Ge1 I2 Nd1 Pr1 [P3m1, No. 156]
functional: r2SCAN+rVV10 shifted to the HSE06 gap
index of refraction at 589 nm for light polarized perpendicular to the c-axis: 1.73
RI at 589 nm (along c): 2.98